First-principles data

DFT-LDA run on hexagonal WS2 [P63/mmc], 2D sheet, 1L finished: average electron effective mass = 0.31 m_0
GGA-PBEsol run on monoclinic In2GeSiO7 [Cm] finished: average electron effective mass = 0.29 m_0
GGA-PBE run on monoclinic YScIn2Al8N12 [Cm] finished: average electron effective mass = 0.29 m_0
PBE+D3(BJ) run on monoclinic TiSn3S7Se [Cm] finished: average electron effective mass = 0.75 m_0
r2SCAN meta-GGA run on trigonal InAl2P2As [P3m1] finished: average electron effective mass = 0.34 m_0
LAK run on rhombohedral AlGaIn2O6 [R3] finished: average electron effective mass = 0.27 m_0
GGA-PBEsol run on monoclinic Pb2CdHg3Se2Te4 [Cm] finished: average electron effective mass = 0.20 m_0
r2SCAN meta-GGA run on tetragonal HfSnGe2O8 [I-4] finished: average electron effective mass = 0.31 m_0
PBE+D4 run on As4S3Se3 [Cm], sheet, 2 layers finished: average electron effective mass = 0.15 m_0
DFT-LDA run on monoclinic YInGe2O7 [C2] finished: average electron effective mass = 0.34 m_0
GGA-PBE run on tetragonal Tl2InSbS4 [I-42m] (remark: doubtful) finished: average electron effective mass = 0.42 m_0
GGA-PBE run on cubic Ga3BAs4 [P-43m] finished: average electron effective mass = 0.23 m_0